Calculated properties

compound & space group & method & lattice constant a [Å] & lattice constant b [Å] & lattice constant c [Å] & density [g/cm³] & mean distance to the nearest neighbour [Å] & shortest distance between two atoms [Å] \\
\hline
BaRu2O6 & Pbam & r²SCAN & 6.054 & 10.14 & 3.764 & 6.261 & 1.997 & 1.882 \\